Compound, Symmetry, Functional, Remark, Energy relative to wurtzite [meV atom⁻¹]
zinc-blende beryllium sulfide, F-43m, HSE03, doubtful: it includes the strain energy of another functional's geometry, -6.82